Computed values

Cr2AgS4 (space group Fd-3m), (111) slab, half a plane of Cr termination above Ag
functional: r2SCAN meta-GGA
surface formation energy: 0.9 J/m²

YbRh (space group Pm-3m), (100) surface, ending in half a plane of Yb over Rh
functional: r2SCAN meta-GGA
surface formation energy: 1.7 J/m²

rock salt YAs (space group Fm-3m), (111) slab, half a plane of Y termination above As
functional: r2SCAN meta-GGA
surface formation energy: 1.8 J/m²

(NH4)3Ga2(PO4)3 (space group C2/c), (110) surface, ending in HO over HO and N2H2P
functional: r2SCAN meta-GGA
surface formation energy: 0.5 J/m²

Ir3Ni4 (space group I4/mmm), (103) slab, Ni termination above Ni and Ir
functional: r2SCAN meta-GGA
surface formation energy: 2.5 J/m²

alumotantite (TaAlO4), (010) slab, 2 O termination above Al
functional: r2SCAN meta-GGA
surface formation energy: 1.4 J/m²

SrLi2GeS4 (space group I-42m), (101) slab, half a plane of Sr termination above S
functional: r2SCAN meta-GGA
surface formation energy: 0.6 J/m²

pyrochlore-type In2Si2O7, (110) slab, half a plane of InSi termination above 2 O
functional: r2SCAN meta-GGA
surface formation energy: 1.9 J/m²

double perovskite Ba2MnMoO6 (space group Fm-3m), (110) surface, ending in 2 O over Ba2MnMoO2
functional: r2SCAN+U
surface formation energy: 0.9 J/m²

ordered ZnSn0.5Ge0.5N2 (space group Pmn2_1), (110) slab, Sn termination above N
functional: r2SCAN meta-GGA
surface formation energy: 1.6 J/m²

NiZrP2 (space group P4/nmm), (100) slab, NiZrP2 termination above NiZrP2
functional: r2SCAN meta-GGA
surface formation energy: 1.7 J/m²

hexagonal V2N, (11-21) slab, half a plane of N termination above 3 V
functional: r2SCAN meta-GGA
surface formation energy: 2.4 J/m²

Ga2CuAgO4 (space group P-6m2), (11-20) slab, Ga2CuAgO4 termination above Ga2CuAgO4
functional: r2SCAN meta-GGA
surface formation energy: 1.1 J/m²

ZnSiO3 (space group Ibam), (100) surface, ending in O over Si and 2 O
functional: r2SCAN meta-GGA
surface formation energy: 0.6 J/m²

W2NdKO8 (space group C2/m), (11-1) slab, O termination above O, O and WO2
functional: r2SCAN meta-GGA
surface formation energy: 0.7 J/m²

AlGaBaTe4 (space group P4/nbm), (210) slab, BaTe (out of BaGaAlTe2) termination above Te, GaAlTe (out of BaGaAlTe2) and Te
functional: r2SCAN+rVV10
surface formation energy: 0.5 J/m²

monoclinic VO2 (space group P2_1/c), (11-1) slab, O termination above V2O2
functional: r2SCAN meta-GGA
surface formation energy: 0.3 J/m²

Ni2La3P2N3 (space group I4/mmm), (101) slab, half a plane of N termination above La and Ni
functional: r2SCAN meta-GGA
surface formation energy: 1.6 J/m²

Rb2GeB4O9 (space group P2_1), (100) slab, O (out of BO) termination above B, O, O, BO, O, 2 O, BO, B (out of BO) and Rb3Ge2O2
functional: r2SCAN meta-GGA
surface formation energy: 0.7 J/m²

Al4Co5Ge (space group P4/mmm), (001) slab, half a plane of Ge termination above Co
functional: r2SCAN meta-GGA
surface formation energy: 1.7 J/m²

CaRhIn4 (space group Pmma), (001) surface, ending in Ca over 2 In
functional: r2SCAN meta-GGA
surface formation energy: 0.9 J/m²

WZr3N6 (space group Cmc2_1), (010) slab, 2 N termination above N
functional: r2SCAN meta-GGA
surface formation energy: 1.9 J/m²

NbLaBa2O6 (space group C2/m), (001) slab, half a plane of La termination above O
functional: r2SCAN meta-GGA
surface formation energy: 1.2 J/m²

wurtzite BeO, (21-30) slab, BeO termination above BeO
functional: r2SCAN meta-GGA
surface formation energy: 1.6 J/m²